Computed values

Calculations on H2O2 on fluorinated anatase TiO2(101) (5.2 terminal and 5.2 bridging F per nm²) (not dissociated, surface concentration 0.86E14 cm-2) with r²SCAN+rVV10 yield a shortest O-Ti bond length between adsorbate and surface of 2.28 Å, a shortest H···F hydrogen-bond distance (adsorbate O-H donor) of 1.86 Å, a largest O-O bond length change, adsorbed minus free molecule of -0.013 Å and a largest change in O-H bond length on adsorption of 0.012 Å.